DFT results

DFT-r2SCAN predicts that W3ReC4 in P-6m2 (partner: Ni(001)) has a work of adhesion Wad on Ni(001) (r2SCAN) of 4.71 J/m^2.